DFT results

- a-HfO2 with OH coverage of 6.7 nm⁻², Cl atom (bonded to Mo; one of 2 alike) of intact adsorbed MoOCl4, coverage 0.84 × 10¹⁴ cm⁻²: r²SCAN ΔSCF on r²SCAN+rVV10 geometries (remark: its lab check passed, but had no case like this; one small patch, and a learned potential made the glass; at best metastable, as a reacted form is lower; a bond of the surface opens; less sure, as electrons probably drifted into a level that the hole pulls down) Cl 2p3/2 XPS binding energy referred to the vacuum level of the surface before adsorption and calibrated to a single measured peak 203.29 eV